Ta(CH3)3I2 + Al(CH3)3 → Ta(CH3)4I + Al(CH3)2I (gas-phase ligand exchange) by transition-state theory with Eckart tunneling on PW6B95-D3(BJ)//ωB97X-D3(BJ) (remark: not checked against measurements; a lower saddle may exist; overstated, as the saddle lies below the reactants) → base-10 logarithm of the limiting high-pressure rate constant k∞ in cm³ molecule⁻¹ s⁻¹ at 100 °C -13.7, base-10 logarithm of the limiting high-pressure rate constant k∞ in cm³ molecule⁻¹ s⁻¹ at 200 °C -14.0, base-10 logarithm of the limiting high-pressure rate constant k∞ in cm³ molecule⁻¹ s⁻¹ at 300 °C -14.2, base-10 logarithm of the limiting high-pressure rate constant k∞ in cm³ molecule⁻¹ s⁻¹ at 400 °C -14.2
amorphous indium gallium zinc oxide with an atomic ratio of In:Ga:Zn = 2:1:3, O atom (neighbours Ga at 1.98 Å (which has 5 O), Zn at 2.02 Å (6 O), In at 2.22 Å (5 O), In at 2.30 Å (6 O)), melt-quench model no. 3, without defects, 1 eV smearing, energy calibration from the experimental ZnO peak position by LAK with a full core hole on r2SCAN geometries (remark: not checked against measurements; a learned potential made the glass) → oxygen K-edge photoabsorption cross section at peak 1 of 3 0.83 Mb, maximum cross-section σ_max of O K-edge absorption peak 2 of 3 0.99 Mb, O K-edge XAS peak height (absolute cross section, 3rd of 3 peaks) 0.68 Mb